DFT results

Task: estimate the HSE06 on r²SCAN geometries result for an In atom (neighbours O at 2.06, 2.09, 2.11, 2.17 and 2.19 Å; nearest metal Ga at 3.17 Å; 4.07 Å from the defect) at an O vacancy with one H 4.0 Å away (charge 0; as H on metal; the missing O was bonded to 2 In and 2 Zn; the metals nearest to the vacant site are Ga at 1.8 Å, In at 2.0 Å, Zn at 2.1 Å, Zn at 2.8 Å and Zn at 3.3 Å) in amorphous phase of In-Ga-Zn-O with 1:1:2 cation stoichiometry (remark: a learned potential made the glass; this form is never the stable one in HSE06).
Answer: s-channel spin population in the atom's projector augmented-wave sphere 0.002 electrons, p-electron spin moment of the atom within its PAW sphere 0.001 electrons and d spin density integrated over the atom's PAW sphere 0.000 electrons

Task: estimate the LAK on r²SCAN geometries result for an O atom (neighbours Ga at 1.82 Å (which has 4 O), Zn at 1.93 Å (3 O), Zn at 1.95 Å (4 O); 3.51 Å from the defect) at an O vacancy holding one H (charge 0; as H on metal; the missing O was bonded to 4 Zn; nearest metals Zn at 2.0 Å, Zn at 2.0 Å, Zn at 2.1 Å, Zn at 2.3 Å and Zn at 3.5 Å) in amorphous Ga-Zn oxide (Ga:Zn = 1:5) (remark: a learned potential made the glass; it may ionize in a larger cell; this form is never the stable one in HSE06).
Answer: s-channel spin population in the atom's projector augmented-wave sphere 0.007 electrons and p-electron spin moment of the atom within its PAW sphere 0.052 electrons

Task: estimate the LAK on r²SCAN geometries result for an O atom (neighbours Zn at 1.95 Å (which has 4 O), Zn at 2.06 Å (4 O), In at 2.13 Å (5 O), In at 2.26 Å (4 O); 3.2 Å from the defect) at an O vacancy holding one H (charge 0; as H on metal; the missing O was bonded to 2 In and 1 Ga; nearest metals Ga at 2.0 Å, In at 2.3 Å, In at 2.9 Å, Ga at 3.0 Å and In at 3.5 Å) in low-density amorphous InGaZnO4 (5.24 g/cm³) (remark: a learned potential made the glass; it may ionize in a larger cell; this form is never the stable one in HSE06).
Answer: s-channel spin population in the atom's projector augmented-wave sphere 0.011 electrons and p-electron spin moment of the atom within its PAW sphere 0.048 electrons

Task: estimate the HSE06 on r²SCAN geometries result for an In atom (neighbours O at 2.03, 2.16, 2.17, 2.18, 2.25 and 2.36 Å; nearest metal In at 3.15 Å; 5.31 Å from the defect) at an O vacancy with one H 4.0 Å away (charge 0; as H on metal; the missing O was bonded to 4 Zn; the metals nearest to the vacant site are Zn at 1.7 Å, Zn at 1.9 Å, Zn at 2.0 Å, In at 2.5 Å and Zn at 3.2 Å) in amorphous phase of In-Ga-Zn-O with 5:1:6 cation stoichiometry (remark: a learned potential made the glass; it may ionize in a larger cell; this form is never the stable one in HSE06).
Answer: s-channel spin population in the atom's projector augmented-wave sphere 0.003 electrons, p-electron spin moment of the atom within its PAW sphere 0.002 electrons and d spin density integrated over the atom's PAW sphere 0.001 electrons

Q: What does r2SCAN give for an O atom (neighbours Ga at 1.85 Å (which has 4 O), Zn at 2.01 Å (4 O), Zn at 2.07 Å (5 O); 3.06 Å from the defect) at an O vacancy holding one H (charge 0; as H on metal; the missing O was bonded to 1 In, 1 Ga and 1 Zn; nearest metals Zn at 2.3 Å, Ga at 2.4 Å, In at 2.6 Å, Ga at 2.9 Å and Zn at 3.1 Å) in amorphous phase of In-Ga-Zn-O with 1:4:1 cation stoichiometry (remark: a learned potential made the glass; this form is never the stable one in HSE06)?
A: The s-channel spin population in the atom's projector augmented-wave sphere is 0.011 electrons and the p-electron spin moment of the atom within its PAW sphere is 0.101 electrons.

Task: estimate the r2SCAN result for an O atom (neighbours Ga at 1.85 Å (which has 4 O), Zn at 1.89 Å (2 O), Zn at 1.90 Å (4 O); 3.25 Å from the defect) at an O vacancy with one H 4.0 Å away (charge 0; as H on metal; the missing O was bonded to 1 Ga and 3 Zn; the metals nearest to the vacant site are Zn at 1.6 Å, Zn at 1.7 Å, Zn at 1.8 Å, Zn at 3.5 Å and Zn at 3.5 Å) in amorphous phase of In-Ga-Zn-O with 1:3:6 cation stoichiometry (remark: a learned potential made the glass; this form is never the stable one in HSE06).
Answer: s-channel spin population in the atom's projector augmented-wave sphere 0.006 electrons and p-electron spin moment of the atom within its PAW sphere 0.042 electrons

Task: estimate the r2SCAN result for an In atom (neighbours O at 2.08, 2.10, 2.15, 2.20, 2.36 and 2.54 Å; nearest metal Ga at 3.06 Å; 4.1 Å from the defect) at an O vacancy holding one H (charge 0; as H on metal; the missing O was bonded to 1 In, 1 Ga and 1 Zn; nearest metals Zn at 1.7 Å, Ga at 2.0 Å, In at 2.6 Å, Ga at 3.1 Å and Ga at 3.3 Å) in amorphous phase of In-Ga-Zn-O with 1:2:1 cation stoichiometry (remark: a learned potential made the glass; it may ionize in a larger cell; this form is never the stable one in HSE06).
Answer: s-channel spin population in the atom's projector augmented-wave sphere 0.003 electrons, p-electron spin moment of the atom within its PAW sphere 0.000 electrons and d spin density integrated over the atom's PAW sphere 0.000 electrons

Q: What does HSE06 on r²SCAN geometries give for an In atom (neighbours O at 2.10, 2.17, 2.19, 2.25, 2.31 and 2.32 Å; nearest metal Ga at 3.24 Å; 5.18 Å from the defect) at an O vacancy holding one H (charge 0; as H on metal; the missing O was bonded to 1 In, 1 Ga and 1 Zn; nearest metals Ga at 1.7 Å, Zn at 1.9 Å, In at 2.5 Å, In at 3.7 Å and In at 3.9 Å) in amorphous phase of In-Ga-Zn-O with 2:1:1 cation stoichiometry (remark: a learned potential made the glass; it may ionize in a larger cell; this form is never the stable one in HSE06)?
A: The s-channel spin population in the atom's projector augmented-wave sphere is 0.006 electrons, the p-electron spin moment of the atom within its PAW sphere is 0.003 electrons and the d spin density integrated over the atom's PAW sphere is 0.002 electrons.

Q: What does LAK on r²SCAN geometries give for an O atom (neighbours Ga at 1.87 Å (which has 5 O), Ga at 1.89 Å (4 O), In at 2.26 Å (6 O); 4.05 Å from the defect) at an O vacancy holding one H (charge 0; as H on metal; the missing O was bonded to 1 In and 2 Ga; nearest metals Ga at 1.9 Å, In at 2.2 Å, Ga at 2.3 Å, Ga at 3.1 Å and Ga at 3.5 Å) in a-InGaO (In:Ga = 1:5) (remark: a learned potential made the glass; this form is never the stable one in HSE06)?
A: The s-channel spin population in the atom's projector augmented-wave sphere is 0.006 electrons and the p-electron spin moment of the atom within its PAW sphere is 0.054 electrons.

Task: estimate the LAK on r²SCAN geometries result for a Ga atom (neighbours O at 1.83, 1.84 and 1.91 Å; H at 1.58 Å; nearest metal Ga at 3.04 Å; 1.58 Å from the defect) at an O vacancy with one H 3.4 Å away (charge 0; as H on metal; the missing O was bonded to 3 Ga; the metals nearest to the vacant site are Ga at 2.2 Å, Ga at 2.4 Å, Ga at 2.6 Å, Ga at 3.1 Å and Ga at 3.3 Å) in amorphous form of Ga2O3 (remark: a learned potential made the glass; this form is never the stable one in HSE06).
Answer: s-channel spin population in the atom's projector augmented-wave sphere 0.001 electrons, p-electron spin moment of the atom within its PAW sphere 0.008 electrons and d spin density integrated over the atom's PAW sphere 0.000 electrons

Task: estimate the r2SCAN result for an In atom (neighbours O at 2.07, 2.09, 2.18 and 2.21 Å; nearest metal Zn at 2.99 Å; 2.61 Å from the defect) at an O vacancy holding one H (charge 0; as H on metal; the missing O was bonded to 2 In and 2 Zn; nearest metals In at 2.0 Å, Zn at 2.1 Å, Zn at 2.3 Å, In at 2.6 Å and Zn at 2.7 Å) in amorphous In-Zn oxide (In:Zn = 1:3) (remark: a learned potential made the glass; it may ionize in a larger cell; this form is never the stable one in HSE06).
Answer: s-channel spin population in the atom's projector augmented-wave sphere 0.034 electrons, p-electron spin moment of the atom within its PAW sphere 0.034 electrons and d spin density integrated over the atom's PAW sphere 0.013 electrons

Task: estimate the HSE06 on r²SCAN geometries result for a Ga atom (neighbours O at 1.86, 1.87, 1.89 and 1.94 Å; nearest metal Ga at 2.86 Å; 1.79 Å from the defect) at an O vacancy with one H 2.9 Å away (charge 0; as H on metal; the missing O was bonded to 3 Ga; the metals nearest to the vacant site are Ga at 1.7 Å, Ga at 1.8 Å, Ga at 2.2 Å, Ga at 3.4 Å and Ga at 3.4 Å) in a-GaZnO (Ga:Zn = 5:1) (remark: a learned potential made the glass; this form is never the stable one in HSE06).
Answer: s-channel spin population in the atom's projector augmented-wave sphere 0.014 electrons, p-electron spin moment of the atom within its PAW sphere 0.031 electrons and d spin density integrated over the atom's PAW sphere 0.021 electrons

Q: What does LAK on r²SCAN geometries give for an O atom (neighbours Ga at 1.86 Å (which has 4 O), Ga at 1.88 Å (4 O), Ga at 1.89 Å (3 O); 3.09 Å from the defect) at an O vacancy with one H 3.6 Å away (charge 0; as H on metal; the missing O was bonded to 3 In and 1 Ga; the metals nearest to the vacant site are Zn at 1.7 Å, Ga at 1.8 Å, In at 2.5 Å, Zn at 2.9 Å and Zn at 3.5 Å) in amorphous phase of In-Ga-Zn-O with 3:1:2 cation stoichiometry (remark: a learned potential made the glass; this form is never the stable one in HSE06)?
A: The s-channel spin population in the atom's projector augmented-wave sphere is 0.007 electrons and the p-electron spin moment of the atom within its PAW sphere is 0.047 electrons.

Q: What does LAK on r²SCAN geometries give for an In atom (neighbours O at 2.02, 2.03, 2.03 and 2.14 Å; nearest metal In at 3.35 Å; 3.93 Å from the defect) at an O vacancy holding one H (charge 0; as H on metal; the missing O was bonded to 3 In; nearest metals Ga at 2.0 Å, In at 2.3 Å, In at 2.3 Å, In at 2.6 Å and In at 3.7 Å) in amorphous In-Ga-Zn oxide (In:Ga:Zn = 4:1:1) (remark: a learned potential made the glass; the structure isn't a minimum in HSE06; it may ionize in a larger cell; this form is never the stable one in HSE06)?
A: The s-channel spin population in the atom's projector augmented-wave sphere is 0.003 electrons, the p-electron spin moment of the atom within its PAW sphere is 0.005 electrons and the d spin density integrated over the atom's PAW sphere is 0.001 electrons.

Task: estimate the r2SCAN result for an In atom (neighbours O at 2.09, 2.12, 2.18, 2.19 and 2.31 Å; H at 2.06 Å; nearest metal Zn at 3.12 Å; 2.06 Å from the defect) at an O vacancy holding one H (charge 0; as H on metal; the missing O was bonded to 1 In and 2 Zn; nearest metals Zn at 1.9 Å, In at 2.2 Å, Zn at 2.2 Å, In at 2.8 Å and Zn at 3.1 Å) in amorphous phase of In-Ga-Zn-O with 2:1:3 cation stoichiometry (remark: a learned potential made the glass; it may ionize in a larger cell; this form is never the stable one in HSE06).
Answer: s-channel spin population in the atom's projector augmented-wave sphere 0.002 electrons, p-electron spin moment of the atom within its PAW sphere 0.004 electrons and d spin density integrated over the atom's PAW sphere 0.003 electrons

Task: estimate the LAK on r²SCAN geometries result for a Ga atom (neighbours O at 1.88, 1.91 and 1.91 Å; nearest metal Zn at 2.66 Å; 3.56 Å from the defect) with the most spin in its sphere at an O vacancy holding one H (charge 0; as H on metal; the missing O was bonded to 1 In, 2 Ga and 1 Zn; nearest metals Ga at 1.8 Å, Ga at 2.2 Å, In at 2.4 Å, Zn at 2.9 Å and Ga at 3.6 Å) in amorphous phase of In-Ga-Zn-O with 2:3:1 cation stoichiometry (remark: a learned potential made the glass; it may ionize in a larger cell; this form is never the stable one in HSE06).
Answer: s-channel spin population in the atom's projector augmented-wave sphere 0.152 electrons, p-electron spin moment of the atom within its PAW sphere 0.078 electrons and d spin density integrated over the atom's PAW sphere 0.007 electrons

Task: estimate the LAK on r²SCAN geometries result for a Zn atom (neighbours O at 1.93, 1.96 and 2.03 Å; H at 1.75 Å; nearest metal Ga at 2.89 Å; 1.75 Å from the defect) at an O vacancy with one H 2.2 Å away (charge 0; as H on metal; the missing O was bonded to 2 In and 1 Ga; the metals nearest to the vacant site are In at 1.7 Å, Ga at 1.9 Å, In at 2.9 Å, Zn at 3.2 Å and In at 3.4 Å) in amorphous In-Ga-Zn oxide (In:Ga:Zn = 3:1:1) (remark: a learned potential made the glass; it may ionize in a larger cell; this form is never the stable one in HSE06).
Answer: s-channel spin population in the atom's projector augmented-wave sphere 0.012 electrons, p-electron spin moment of the atom within its PAW sphere 0.019 electrons and d spin density integrated over the atom's PAW sphere 0.010 electrons

Q: What does LAK on r²SCAN geometries give for a Zn atom (neighbours O at 1.90, 1.92 and 1.93 Å; nearest metal Ga at 3.20 Å; 2.56 Å from the defect) at an O vacancy holding one H (charge 0; as H on metal; the missing O was bonded to 2 Ga and 2 Zn; nearest metals Zn at 1.8 Å, Ga at 2.1 Å, Zn at 2.6 Å, Ga at 2.8 Å and Zn at 3.1 Å) in a-GaZnO (Ga:Zn = 1:1) (remark: a learned potential made the glass; it may ionize in a larger cell; this form is never the stable one in HSE06)?
A: The s-channel spin population in the atom's projector augmented-wave sphere is 0.018 electrons, the p-electron spin moment of the atom within its PAW sphere is 0.006 electrons and the d spin density integrated over the atom's PAW sphere is 0.000 electrons.

Q: What does r2SCAN give for an In atom (neighbours O at 2.09, 2.09, 2.15, 2.20 and 2.24 Å; nearest metal In at 3.26 Å; 4.94 Å from the defect) at an O vacancy holding one H (charge 0; as H on metal; the missing O was bonded to 1 In and 2 Ga; nearest metals Ga at 1.8 Å, Ga at 2.0 Å, In at 2.4 Å, Zn at 3.3 Å and In at 3.6 Å) in amorphous In-Ga-Zn oxide (In:Ga:Zn = 1:3:2) (remark: a learned potential made the glass; this form is never the stable one in HSE06)?
A: The s-channel spin population in the atom's projector augmented-wave sphere is 0.004 electrons, the p-electron spin moment of the atom within its PAW sphere is 0.000 electrons and the d spin density integrated over the atom's PAW sphere is 0.001 electrons.

Task: estimate the r2SCAN result for an H atom (neighbours Ga at 1.63 Å (which has 3 O), In at 1.99 Å (4 O); nearest O at 2.45 and 2.65 Å) at an O vacancy holding one H (charge 0; as H on metal; the missing O was bonded to 1 In and 2 Ga; nearest metals In at 2.1 Å, Ga at 2.1 Å, Ga at 2.2 Å, Ga at 3.1 Å and In at 3.4 Å) in a-InGaO (In:Ga = 1:1) (remark: a learned potential made the glass; this form is never the stable one in HSE06).
Answer: s-channel spin population in the atom's projector augmented-wave sphere 0.006 electrons

Q: What does LAK on r²SCAN geometries give for an O atom (neighbours Ga at 1.84 Å (which has 4 O), Ga at 1.91 Å (3 O), Zn at 1.98 Å (4 O); 2.77 Å from the defect) at an O vacancy holding one H (charge 0; as H on metal; the missing O was bonded to 2 Ga and 1 Zn; nearest metals Ga at 1.8 Å, Ga at 1.8 Å, Zn at 2.2 Å, Ga at 3.0 Å and Zn at 3.1 Å) in amorphous Ga-Zn oxide (Ga:Zn = 2:1) (remark: a learned potential made the glass; this form is never the stable one in HSE06)?
A: The s-channel spin population in the atom's projector augmented-wave sphere is 0.008 electrons and the p-electron spin moment of the atom within its PAW sphere is 0.055 electrons.

Q: What does LAK on r²SCAN geometries give for an H atom (neighbours Zn at 1.75 Å (which has 3 O), Zn at 1.80 Å (3 O); nearest O at 2.70 and 2.79 Å) at an O vacancy holding one H (charge 0; as H on metal; the missing O was bonded to 1 In and 3 Zn; nearest metals Zn at 1.9 Å, Zn at 2.2 Å, Zn at 2.2 Å, In at 2.7 Å and Zn at 3.1 Å) in a-InZnO (In:Zn = 1:5) (remark: a learned potential made the glass; it may ionize in a larger cell; this form is never the stable one in HSE06)?
A: The s-channel spin population in the atom's projector augmented-wave sphere is 0.005 electrons.

Task: estimate the r2SCAN result for an O atom (neighbours Zn at 1.89 Å (which has 3 O), Zn at 1.99 Å (4 O), In at 2.22 Å (4 O), In at 2.35 Å (6 O); 2.11 Å from the defect) at an O vacancy with one H 3.6 Å away (charge 0; as H on metal; the missing O was bonded to 2 In and 2 Zn; the metals nearest to the vacant site are In at 1.9 Å, In at 2.2 Å, Zn at 2.3 Å, Zn at 2.5 Å and In at 3.5 Å) in amorphous phase of In-Ga-Zn-O with 1:1:4 cation stoichiometry (remark: a learned potential made the glass; it may ionize in a larger cell; this form is never the stable one in HSE06).
Answer: s-channel spin population in the atom's projector augmented-wave sphere 0.005 electrons and p-electron spin moment of the atom within its PAW sphere 0.062 electrons

Task: estimate the r2SCAN result for an H atom (neighbours Ga at 1.58 Å (which has 3 O); nearest O at 2.69 and 2.90 Å) at an O vacancy holding one H (charge 0; as H on metal; the missing O was bonded to 1 In and 2 Ga; nearest metals Ga at 1.7 Å, In at 2.1 Å, Ga at 2.4 Å, In at 3.0 Å and Ga at 3.6 Å) in amorphous In-Ga oxide (In:Ga = 1:2) (remark: a learned potential made the glass; it may ionize in a larger cell; this form is never the stable one in HSE06).
Answer: s-channel spin population in the atom's projector augmented-wave sphere 0.018 electrons